Calculated properties

Pb3Sn3Se2Te4 in No. 8, Sb at the Pb position (site 3 of 3), 1 in 9
functional: PBEsol
calculated gap between the highest occupied and lowest unoccupied levels: 0.000 eV

Sn7Ge7Si2 in No. 156, neutral Ge vacancy (site 7 of 7), 48-atom cell
functional: HSE12s
calculated gap between the highest occupied and lowest unoccupied levels: 0.000 eV

In3AlN3As in Pm, Sn substituting for In (site 2 of 3), under +2.4% of biaxial strain in the (100) plane (on the ordered crystal's own axes), 16.7% Sn
functional: PBEsol
calculated gap between the highest occupied and lowest unoccupied levels: 0.000 eV

In5Ga2P2As5 in No. 8, S at the P position (next to 1 Ga and 3 In), 1 in 6
functional: HSE06
calculated gap between the highest occupied and lowest unoccupied levels: 0.000 eV

layered perovskite K2SrTa2O7, F at the O position (site 1 of 3), 1 in 14
functional: DD-RSH-CAM
calculated gap between the highest occupied and lowest unoccupied levels: 0.000 eV

Sn3Ge11Si2 in No. 156, Bi at the Sn position (site 1 of 3), 1 in 9
functional: r²SCAN
calculated gap between the highest occupied and lowest unoccupied levels: 0.000 eV

K2HTiF7 in No. 11, vanadium at the Ti position, 1 in 4
functional: BEEF-vdW
calculated gap between the highest occupied and lowest unoccupied levels: 0.409 eV

In2PSb in No. 6, Cd at the In position (site 4 of 6), 1 in 12
functional: rev-vdW-DF2
calculated gap between the highest occupied and lowest unoccupied levels: 0.000 eV